Simulation summary

Task: estimate the RPBE ΔSCF on r²SCAN+rVV10 geometries result for a surface Ir atom (bonded to 9 Ir, and to O of the adsorbate; level with the adsorbate-free surface's top heavy atom; one of 3 alike) beside intact adsorbed Ir(acac)3 on pristine iridium (111) substrate (adsorption density 0.63 nm⁻²) (remark: its lab check passed, but had no case like this).
Answer: Ir 4f7/2 core-level binding energy relative to E_F (calibrated against one experimental peak) 60.72 eV and Ir 4f7/2 BE shift from the substrate signal -0.09 eV